Computed values

| formula | symmetry | method | result |
|---|---|---|---|
| YAgAl | Pnma | PET-OMat-S (machine-learned potential) | shear modulus (Hill average) 31.28 GPa; Young's modulus (Hill average) 82.02 GPa; energy relative to the Imm2 structure 22.68 meV/atom; Poisson's ratio (Hill average) 0.311; longitudinal speed of sound in a polycrystal 4.462 km/s; transverse speed of sound in a polycrystal 2.336 km/s |
| SnIn₃Cu₈ | R3m, no. 160 | LDA | volume 14.0 Å³ per atom |